* amorphous InGaZnO4 quenched at 3 K/ps, O atom (bonded to 2 In and 1 Ga; to 2 In, 1 Ga and 1 Zn without the defect; 2.74 Å from the defect) at an O vacancy holding one H (charge +1; as H on metal; the missing O was bonded to 2 In and 2 Zn; nearest metals Zn at 1.9 Å, In at 2.0 Å, Zn at 2.3 Å, In at 2.4 Å and Ga at 3.4 Å): DFT (r2SCAN) (remark: not checked against measurements; a learned potential made the glass; without the cell's charged background, about 0.2 eV higher per unit of positive charge; with the core hole its sign may differ) initial-state contribution to the O 1s binding energy shift from the average over O atoms in the defect-free film 0.43 eV, initial-state chemical shift of the O 1s XPS binding energy from the same atom's defect-free value 0.27 eV
* amorphous phase of In-Ga-Zn-O with 1:3:6 cation stoichiometry, O atom (bonded to 1 In, 1 Ga and 1 Zn; 3.67 Å from the defect) at an O vacancy (charge +2; the missing O was bonded to 3 In and 1 Zn; nearest metals Zn at 2.4 Å, In at 2.4 Å, In at 2.5 Å, In at 2.7 Å and In at 2.9 Å): DFT (r2SCAN) (remark: not checked against measurements; a learned potential made the glass; includes a lasting rearrangement of the glass; without the cell's charged background, about 0.2 eV higher per unit of positive charge; with the core hole its sign may differ) initial-state contribution to the O 1s binding energy shift from the average over O atoms in the defect-free film 0.42 eV, initial-state chemical shift of the O 1s XPS binding energy from the same atom's defect-free value 0.17 eV